Ni2GaBi (Pmn21); AM05 (remark: doubtful: the k-mesh, or the interpolation on it, may be too coarse); electronic density of states near the Fermi level (within about 0.2 eV): 0.590 states/eV per atom
cobalt distannide (I4/mcm), (101)-oriented surface, film thickness 4.2 Å; PBE; electronic density of states near the Fermi level (within about 0.2 eV): 1.090 states/eV per atom
LiCu2Sn (P63/mmc), (10-10) surface, 3.6 Å film; LDA; electronic density of states near the Fermi level (within about 0.2 eV): 0.407 states/eV per atom
Pt2Ni3 (C2/m), (100)-oriented surface, film thickness 11.2 Å; PBEsol; electronic density of states near the Fermi level (within about 0.2 eV): 1.646 states/eV per atom; spin polarization ratio near the Fermi energy: -71.89 %; largest local magnetic moment (spin contribution): 0.853 μ_B
ordered NiGe0.5Si0.5 (Pmc21), (010)-oriented surface, film thickness 11.5 Å; PBE; electronic density of states near the Fermi level (within about 0.2 eV): 0.532 states/eV per atom
bcc iron, (001)-oriented surface, film thickness 7.0 Å; PBEsol; electronic density of states near the Fermi level (within about 0.2 eV): 1.251 states/eV per atom; spin polarization ratio near the Fermi energy: -21.76 %; largest local magnetic moment (spin contribution): 2.873 μ_B
TiTaC, (11-20) surface slab, thickness ≈ 9 Å; PBEsol; electronic density of states near the Fermi level (within about 0.2 eV): 0.773 states/eV per atom
TaNbCN (Cm), (010)-oriented surface, film thickness 7.5 Å; LDA; electronic density of states near the Fermi level (within about 0.2 eV): 0.692 states/eV per atom
ThCu2Si2 (I4/mmm), (100)-oriented surface, film thickness 8.2 Å; LDA; electronic density of states near the Fermi level (within about 0.2 eV): 0.505 states/eV per atom
ordered Ta0.5Nb0.5As0.5P0.5 (Imm2), (010)-oriented surface, film thickness 10.3 Å; PBE; electronic density of states near the Fermi level (within about 0.2 eV): 0.565 states/eV per atom
rock-salt titanium nitride; PBEsol; electronic density of states near the Fermi level (within about 0.2 eV): 0.403 states/eV per atom; avg. Fermi velocity v_F: 7.316 10⁵ m/s
B2 cobalt aluminide, (110)-oriented surface, film thickness 8.0 Å; PBEsol; electronic density of states near the Fermi level (within about 0.2 eV): 0.716 states/eV per atom